Simulation summary

formula, symmetry, system, theory, remark, result
Rb2I3Br, C2/m, on the lattice of K2I3Br, DFT-PBEsol, -, mean distance to the nearest neighbour 3.085 Å; mean distance from the Rb site to its 6 nearest neighbours 3.530 Å
In3Fe2, "P-3m1, no. 164", "(0001)-plane biaxial strain: +2%, cell clamped out of plane", DFT-PBEsol, -, mean distance to the nearest neighbour 2.584 Å; shortest distance from In to its first shell of neighbours 2.563 Å; longest distance from In to its first shell of neighbours 3.303 Å
Ni3Ir7, "C2/m, no. 12", "(001)-plane biaxial strain: +2.25%, cell clamped out of plane", DFT-PBEsol, -, mean distance to the nearest neighbour 2.637 Å; shortest distance from Ir to its first shell of neighbours 2.633 Å; longest distance from Ir to its first shell of neighbours 2.735 Å
Bi3AuPd4Ba2, "P-4m2, no. 115", keeping the Ba2Pd4AuSb3 lattice, DFT-r2SCAN, -, mean distance to the nearest neighbour 2.862 Å; mean distance from the Bi site to its first shell of neighbours 2.713 Å
Zn2BeMg2Te5, "I-4m2, no. 119", "-2.4% strain along the [110] axis, no transverse cell relaxation", DFT-HSE06, -, mean distance to the nearest neighbour 2.626 Å; shortest distance from Be to its first shell of neighbours 2.499 Å; longest distance from Be to its first shell of neighbours 2.499 Å
body-centered cubic niobium, -, "(110)-plane biaxial strain: +1.6%, cell clamped out of plane", DFT-r2SCAN, -, mean distance to the nearest neighbour 2.874 Å; shortest distance from Nb to its first shell of neighbours 2.874 Å; longest distance from Nb to its first shell of neighbours 2.905 Å
KSeO4, "P-1, no. 2", "+2.25% strain along the [100] axis, no transverse cell relaxation", DFT-HSE06, -, mean distance to the nearest neighbour 1.773 Å; shortest distance from O to its first shell of neighbours 1.449 Å; longest distance from O to its first shell of neighbours 1.616 Å
Ti5Pb, Cmmm, "+1% biaxial strain in the (001) plane, other dimensions held", DFT-r2SCAN, -, mean distance to the nearest neighbour 2.864 Å; shortest distance from Ti to its first shell of neighbours 2.851 Å; longest distance from Ti to its first shell of neighbours 3.132 Å
Co2AgAl3, P3m1, on the lattice of Co2CuAl3, DFT-PBEsol, -, mean distance to the nearest neighbour 2.525 Å; mean distance from the Ag site to its 12 nearest neighbours 2.688 Å
RnF3, "P21/c, no. 14", keeping the XeF3 lattice, r2SCAN+D3(BJ), -, mean distance to the nearest neighbour 2.060 Å; mean distance from the Rn site to its first shell of neighbours 2.058 Å
ordered Pb2Bi2Se2.5Te2.5, "Pm, no. 6", "(001)-plane biaxial strain: +2.4%, cell clamped out of plane", r2SCAN+rVV10, -, mean distance to the nearest neighbour 3.047 Å; shortest distance from Bi to its first shell of neighbours 2.868 Å; longest distance from Bi to its first shell of neighbours 3.329 Å
RhNiAgCl6, "P-31m, no. 162", keeping the KNiRhCl6 lattice, r2SCAN+rVV10, -, mean distance to the nearest neighbour 2.384 Å; mean distance from the Ag site to its 3 nearest neighbours 2.430 Å
AgNa2PS4, "I-4, no. 82", keeping the Na2AgAsS4 lattice, DFT-HSE06, -, mean distance to the nearest neighbour 2.347 Å; mean distance from the P site to its 4 nearest neighbours 2.050 Å
Al2YLaO6, "Imm2, no. 44", "+1.6% strain along the [100] axis, no transverse cell relaxation", DFT-r2SCAN, -, mean distance to the nearest neighbour 1.990 Å; shortest distance from Al to its first shell of neighbours 1.893 Å; longest distance from Al to its first shell of neighbours 1.924 Å
Al7Ir5, "P3m1, no. 156", keeping the Ir5Co7 lattice, DFT-PBEsol, -, mean distance to the nearest neighbour 2.501 Å; mean distance from the Al site to its 12 nearest neighbours 2.586 Å
Ti3Cr2, R-3m, on the lattice of Ti3Mo2, DFT-r2SCAN, -, mean distance to the nearest neighbour 2.543 Å; mean distance from the Cr site to its 8 nearest neighbours 2.695 Å
V3Ca4O10, "I4/mmm, no. 139", keeping the Sr4V3O10 lattice, DFT-r2SCAN, -, mean distance to the nearest neighbour 2.077 Å; mean distance from the Ca site to its first shell of neighbours 2.691 Å
TaSSe, -, "2D form, uniaxial ε = +2% along the shortest lattice translation", DFT-r2SCAN, -, mean distance to the nearest neighbour 2.506 Å; height between the outermost atoms 3.190 Å; shortest distance from Se to its first shell of neighbours 2.595 Å; longest distance from Se to its first shell of neighbours 2.616 Å; transverse strain in the plane -0.698 %
VRb2F4, "I4/mmm, no. 139", 120° spin-spiral state, DFT-PBEsol, -, mean distance to the nearest neighbour 2.274 Å
Ga4AlInN6, R3, "+2% biaxial strain in the (11-20) plane, other dimensions held", DFT-HSE06, -, mean distance to the nearest neighbour 1.959 Å; shortest distance from Ga to its first shell of neighbours 1.958 Å; longest distance from Ga to its first shell of neighbours 2.026 Å
NiCo4WSi9, "R3m, no. 160", "-3.6% strain along the [1-100] axis, no transverse cell relaxation", DFT-r2SCAN, -, mean distance to the nearest neighbour 2.254 Å; shortest distance from Ni to its first shell of neighbours 2.284 Å; longest distance from Ni to its first shell of neighbours 2.462 Å
Ga4NAs3, "P3m1, no. 156", keeping the Ga4NP3 lattice, DFT-r2SCAN, -, mean distance to the nearest neighbour 2.200 Å; mean distance from the As site to its 4 nearest neighbours 2.329 Å
kotulskite (palladium monotelluride), "P63/mmc, no. 194", shear strain of +2.25% between the [0001] and [1-100] directions, DFT-r2SCAN, -, mean distance to the nearest neighbour 2.787 Å; shortest distance from Pd to its first shell of neighbours 2.784 Å; longest distance from Pd to its first shell of neighbours 2.871 Å
VTaCu6Te8, "P-4m2, no. 115", "(110)-plane biaxial strain: +3%, cell clamped out of plane", DFT-HSE06, -, mean distance to the nearest neighbour 2.595 Å; shortest distance from Ta to its first shell of neighbours 2.636 Å; longest distance from Ta to its first shell of neighbours 3.084 Å
Ga4Mn4WCr3Mo4, "P-43m, no. 215", keeping the Mo4Cr3WMn4Al4 lattice, DFT-PBEsol, -, mean distance to the nearest neighbour 2.550 Å; mean distance from the Ga site to its 14 nearest neighbours 2.745 Å
Mn4Ir2Co, R-3m, on the lattice of Ti4Ir2Co, DFT-r2SCAN, -, mean distance to the nearest neighbour 2.611 Å; mean distance from the Mn site to its first shell of neighbours 2.760 Å
lead metastannate (PbSnO3), "R-3, no. 148", keeping the CaSnO3 lattice, DFT-r2SCAN, -, mean distance to the nearest neighbour 2.103 Å; mean distance from the Pb site to its 6 nearest neighbours 2.473 Å
Ba2LaAcO4Br2, Amm2, on the lattice of Ba2LaAcO4I2, DFT-r2SCAN, -, mean distance to the nearest neighbour 2.694 Å; mean distance from the Br site to its 22 nearest neighbours 4.150 Å
ordered MoS0.25Se0.75Te, "Cm, no. 8", shear strain of +3.6% between the [010] and [100] directions, r2SCAN+rVV10, -, mean distance to the nearest neighbour 2.563 Å; shortest distance from Te to its first shell of neighbours 2.700 Å; longest distance from Te to its first shell of neighbours 2.735 Å
Ta2LuYN4O2, "Fmm2, no. 42", keeping the LaLuTa2N4O2 lattice, DFT-r2SCAN, -, mean distance to the nearest neighbour 2.095 Å; mean distance from the Y site to its 8 nearest neighbours 2.620 Å
Li2SrNb2O7, I4/mmm, "+1% biaxial strain in the (001) plane, other dimensions held", DFT-HSE06, -, mean distance to the nearest neighbour 2.033 Å; shortest distance from Li to its first shell of neighbours 2.078 Å; longest distance from Li to its first shell of neighbours 2.078 Å
Hf3VS4Te4, "P3m1, no. 156", -, r2SCAN+rVV10, doubtful: the cell's symmetry or starting geometry may have kept it from a lower structure, mean distance to the nearest neighbour 2.642 Å